Computed values

Formula  Space group  System  Method  Remark  Result  measured
InScN2  Pna21  -2.4% uniaxial strain along [100]  PBEsol  -  longest distance from In to its first shell of neighbours 2.175 Å; mean transverse strain 0.947 %  -
tetragonal InS (indium(II) sulfide)  I4/mcm, No. 140  +2.25% uniaxial deformation along [110], cell otherwise fixed  PET-OMat-S (machine-learned potential)  -  energy relative to the unstrained cell 1.307 meV/atom; uniaxial stress, positive in tension 0.690 GPa  -
tetragonal magnesium difluoride  -  under biaxial strain of -3.6% in the (001) plane  PBE+D3(BJ)  -  calculated smallest direct gap 7.349 eV  unstrained MgF2 (P42/mnm): optical gap 11.8 eV (single crystal)
Ag3CuIn4  Pmm2  -  r2SCAN  -  density of states within about 0.2 eV of the Fermi level 0.324 states/eV per atom  -
tetragonal CuI (cuprous iodide)  P4/nmm, No. 129  -1% uniaxial strain parallel to [110]  PET-OMAD-S+D3(BJ) (machine-learned potential)  -  lowest optical phonon at the zone centre (negative if imaginary) 29.23 cm⁻¹  -
CdI2-type magnesium diiodide  -  (0001) biaxial strain, ε∥ = +2%, ε⊥ = 0  PBE+D3(BJ)  -  calculated band gap 3.38 eV  -
Ta2CrC3  P-3m1  -  WC  -  net moment 0.28 μB per atom  -
tetragonal CaMn₂Pb₂  I4/mmm, No. 139  -  vdW-DF2  not the ground state; doubtful: it includes the strain energy of another functional's geometry  energy of formation 0.18 eV per atom  -
monoclinic CsBaSb₄  Pm, No. 6  under biaxial strain of -1% in the (100) plane  PBE  -  volume 40.6 Å³ per atom  -
WMoS4  -  sheet  PBEsol  -  mean electron mass 0.42 electron masses  -
hcp Ru  P63/mmc  at 6 GPa  PBE  -  density of states within about 0.2 eV of the Fermi level 0.787 states/eV per atom; mean Fermi velocity 6.869 10⁵ m/s  -
cubic dititanium carbide  -  -  PBE  -  volume 13.4 Å³ per atom  -